[DFT (PBEsol)] a-SiO2 (4.1 OH/nm²), band of the O-C stretch of CH2 bonded to C and O (mixed with the C-C stretch of CH3 bonded to C; one mode per cell) at the reacting site after the step O-H* + SiMe3(OEt) → O-SiMe2(OEt)* + CH4, 1.5 nm² cell (remark: one small patch, and a learned potential made the glass; the product may have lower forms): ⟨d⟩ of the stretching bonds = 1.445 Å